Compound & Space group & Case & Method & Remark & Result \\
\hline
polar orthorhombic (Pca21) ZrO2 & - & (101) film at +1% biaxial strain, uniform polarization reversal with the polar and spacer layers swapping roles & HSE06 on r2SCAN+rVV10 geometries & not checked against measurements; may be too low, as this method's own top may lie elsewhere; another path to the same state is lower & switching barrier 54.9 meV per formula unit \\
zinc-blende GaAs & F-43m & Si on Ga's site next to Zn on Ga's site, charge 0, Cs symmetry, local vibrational mode: the 2nd highest of 3 & r²SCAN & - & harmonic wavenumber 370 cm-1; harmonic wavenumber (64-site cell, one k-point) 373 cm-1; harmonic wavenumber (³⁰Si in place of ²⁸Si at the defect's Si) 360 cm-1 \\